B2 CoAl [Pm-3m]
functional: a calculation of the electrons' pair interaction (RPA screening on LDA's bands)
electron-electron repulsion parameter μ: 0.25